Computed values

Crystal & Symmetry & Case & Method & Remark & Surface energy [J/m2] \\
\hline
V4Mn3Fe & Im-3m, #229 & (100) slab & DFT (r2SCAN) & - & 2.33 \\
Y4GaThS4 & I4/m & (110) surface & DFT (PBEsol) & - & 0.98 \\
Hf2RuPdAs2 & I-42d & (103) surface & DFT (r2SCAN) & may be polar & 1.80 \\
VW2Ga2B4 & Immm, #71 & (010) slab & DFT (r2SCAN) & - & 1.24 \\
Y2O2Te & I4/mmm, #139 & (001) slab & r²SCAN+D4 & may be polar & 1.79 \\
Y3FeO6 & Cmc21, #36 & (131) slab & DFT (r2SCAN) & may be polar & 1.32 \\
Cs2Sc4O7 & Cmc21, #36 & (023) slab & r²SCAN+rVV10 & - & 1.03 \\
EuBi6Ge5Te15 & P31m, #157 & (0001) slab & r²SCAN+rVV10 & - & 0.15 \\
CaAl2O4 & P21/m & (12-1) surface & DFT (r2SCAN) & - & 1.33 \\
Ba2HfSnS6 & P21/c & (11-1) surface & r²SCAN+rVV10 & - & 0.61 \\
Zr24RuW7N48 & Cm & (001) surface & DFT (r2SCAN) & - & 1.94 \\
Sc3ZrN & P63/mmc & (0001) surface & DFT (r2SCAN) & - & 1.22 \\